Simulation summary

Q: What does RPBE give for the Ta₄N₅ (001) surface in I4/m, No. 87?
A: The adsorption energy of H by RPBE is -0.112 eV.

Task: estimate the RPBE result for the Mg₃ZnSe₄ (010) surface in Pmn2₁, No. 31.
Answer: adsorption energy of H by RPBE 1.85 eV